Calculations on a neutral Ge interstitial in GaGeSe [R-3m] (24-atom cell, from the pure elements) with PET-OMat-S+D3(BJ) (machine-learned potential) yield a formation energy of 1.9 eV.

Calculations on the (100) surface of HfRu2Si2 [I4/mmm] (8.1 Å film) with WC yield a density of states within about 0.2 eV of the Fermi level of 0.591 states/eV per atom.

With HSE06, we obtain for the W5RuPt4(110) surface [P4/mmm, no. 123] (film 7.7 angstroms in thickness) (remark: doubtful: it includes the strain energy of another functional's geometry) a surface energy of 3.0 J/m2.

Calculations on an Ag-on-Au substitution in K3NaAu2Bi2 [Pm, no. 6] (1 of 8 replaced) with HSE06 yield a calculated widest gap near the Fermi level of 1.053 eV and a calculated gap between filled and empty levels of 1.053 eV.